Computed values

PBE predicts that Heusler MnNi2Sn (space group Fm-3m) has a N(E) within ~0.2 eV of EF of 0.651 states/eV per atom, an average vF of 4.493 10⁵ m/s, a DOS spin polarization near EF of -26.23 %, a Voigt–Reuss–Hill shear modulus of 37.76 GPa, an aggregate Young's modulus Y (VRH) of 104.0 GPa and a C11 of 155.7 GPa.
LDA gives PtNbS4 (space group C2/m) a N(E) within ~0.2 eV of EF of 0.609 states/eV per atom.
r2SCAN predicts that Nb3Zr3C4 (space group P3m1) has a N(E) within ~0.2 eV of EF of 0.611 states/eV per atom.
r2SCAN gives PbMg (space group Pmma) ((001) biaxial strain, ε = +1.5%) (remark: doubtful) a N(E) within ~0.2 eV of EF of 0.387 states/eV per atom and an elastic strain energy of 3.017 meV atom⁻¹.